First-principles data

FeCoPd4Ni5 in Cm was studied in r2SCAN+rVV10 (remark: doubtful: it includes the strain energy of another functional's geometry), where its ΔH_mix relative to Co2Pd4Ni5 (C2/m) and Fe2Pd4Ni5 (C2/m) equals -4.776 meV per atom.